First-principles data

[DFT (PBEsol)] cubic ordered Nb₃Se₀.₇₅S₀.₂₅ (Fm3̄): density of states within about 0.4 eV of the Fermi level = 0.556 states/eV per atom, energy of mixing from Nb3S and Nb3Se in the Pm-3n structure = 3.161 meV/atom
[HISS] tetragonal BiLa₄Te₇ (P4̄m2) (remark: doubtful): density of states within about 0.4 eV of the Fermi level = 0.146 states/eV per atom
[SG4] tetragonal InPd₁₂Zr₃ (P4/mmm), neutral missing Zr atom (VZr) (site 1 of 2), 32-atom cell: density of states within about 0.4 eV of the Fermi level = 0.615 states/eV per atom
[BEEF-vdW] orthorhombic ordered Si₀.₅Sn₀.₅ (Fmmm), neutral missing Si atom (VSi), 32-atom cell: density of states within about 0.4 eV of the Fermi level = 0.210 states/eV per atom
[r2SCAN+rVV10] orthorhombic CoRu₅MoW (Amm2), neutral missing Ru atom (VRu) (site 1 of 3), 32-atom cell: density of states within about 0.4 eV of the Fermi level = 0.905 states/eV per atom
[HSEsol] Ca2Zn3Ga4Sn (P-4m2): density of states within about 0.4 eV of the Fermi level = 0.200 states/eV per atom
[HSE06 hybrid DFT] orthorhombic Ti₇TaN₄ (Imma), middle pair: density of states within about 0.4 eV of the Fermi level = 0.345 states/eV per atom
[r2SCAN+rVV10+SOC] rhombohedral InRu₄Nb₃ (R3̄m), Pt on the Ru site (PtRu) (next to 1 In, 7 Nb and 6 Ru), 1 in 16: density of states within about 0.4 eV of the Fermi level = 0.752 states/eV per atom
[DFT-LDA] orthorhombic Al₃Pd₅ (Pbam), Sn on the Al site (SnAl) (8-fold site), 1 in 12: density of states within about 0.4 eV of the Fermi level = 0.351 states/eV per atom
[WC] orthorhombic SnZn₄Au₃Ca₂ (C222): density of states within about 0.4 eV of the Fermi level = 0.398 states/eV per atom
[LAK] tetragonal In₉Mg₂Sr (P4/mmm), neutral interstitial C (Cᵢ), 24-atom cell: density of states within about 0.4 eV of the Fermi level = 0.369 states/eV per atom
[r2SCAN meta-GGA] Nb2Ge (I4/mcm), Zr substituting for Nb, 1 in 16: density of states within about 0.4 eV of the Fermi level = 0.662 states/eV per atom
[DFT (PBEsol)] monoclinic ScY₂LaP₄ (P2/m), neutral missing Sc atom (VSc), 32-atom cell: density of states within about 0.4 eV of the Fermi level = 0.370 states/eV per atom
[HSE06 hybrid DFT] Co2Cu5 (Immm): density of states within about 0.4 eV of the Fermi level = 0.269 states/eV per atom, spin polarisation near the Fermi level = -23.48 %, largest spin moment on one atom = 2.176 μB
[r2SCAN-L] NbW2AlN4 (Pm): density of states within about 0.4 eV of the Fermi level = 0.360 states/eV per atom
[HSE06 hybrid DFT] monoclinic RhSi₂ (C2/m), Co on the Rh site (CoRh) (site 2 of 2), 1 in 12: density of states within about 0.4 eV of the Fermi level = 0.195 states/eV per atom